compound, case, theory, remark, reacting Ru-S distance at the transition state [Å], reacting Ru-C distance at the transition state [Å]
bare TiN(100), "reaction [C2H5S]* + Ru(tmm)(CO)3 → [C2H5S]Ru(tmm)(CO)2* + CO (Ru(tmm)(CO)3 = tricarbonyl(trimethylenemethane)ruthenium) at a full inhibitor layer of ethanethiol (bound by EtSH → C2H5S* + ½ H2; 5.0 per nm²), less one molecule per cell,, 1.78 nm² cell", r2SCAN+rVV10, an unconfirmed saddle, 3.12, 2.72